Calculated properties

When AgCu2In5 (space group Cm) is calculated with DFT-r2SCAN (remark: doubtful: the k-mesh, or the interpolation on it, may be too coarse), the density of states within about 0.2 eV of the Fermi level is 0.315 states/eV per atom. We ran SCAN+rVV10 on Ni7Zr (space group P-6m2) and found that its density of states within about 0.2 eV of the Fermi level is 1.193 states/eV per atom, its spin polarisation near the Fermi level is -69.05 % and its largest spin moment on one atom is 0.696 μB.